First-principles data

r2SCAN+U+rVV10 gives Br9CuMn2Rb3 in P-3m1 a Drude plasma frequency of 1.19 eV, a root mean square (RMS) electron velocity on the Fermi surface of 3.33 ×10⁵ m/s, a ρ·λ of 125 ×10⁻¹⁶ Ω m², a lowest Drude plasma frequency of 1.02 eV, a ħω_p (max) of 1.26 eV and a figure of merit ρλ along the optimal transport axis of 112 ×10⁻¹⁶ Ω m².